r²SCAN+rVV10 predicts that an isolated slab with 6 metal-atom layers built from bulk P21/c ZrO$_2$ in the (010) orientation (unpassivated) (remark: not checked against measurements) has a mean bond distance from surface O to its 2 nearest-neighbor cations of 1.99 Å, an average q$_{Bader}$ of surface O bound to 2 cations of -1.24 e, a mean bond distance from surface O to its 4 nearest-neighbor cations of 2.24 Å and an average q$_{Bader}$ of surface O bound to 4 cations of -1.38 e.
r²SCAN+rVV10 predicts that a free-standing slab model of the (110) surface of polar orthorhombic Pmn2_1 HfO$_2$ containing 5 cation layers (orientation referred to a 3.4 Å × 5.1 Å × 3.8 Å cell, in-plane strain ε$_{xx}$ = ε$_{yy}$ = +1.5%, uncovered faces) (remark: not checked against measurements) has a mean bond distance from surface O to its 2 nearest-neighbor cations of 2.01 Å, an average q$_{Bader}$ of surface O bound to 2 cations of -1.28 e, a mean bond distance from surface O to its 3 nearest-neighbor cations of 2.15 Å, an average q$_{Bader}$ of surface O bound to 3 cations of -1.34 e, a mean bond distance from surface O to its 4 nearest-neighbor cations of 2.20 Å and an average q$_{Bader}$ of surface O bound to 4 cations of -1.33 e.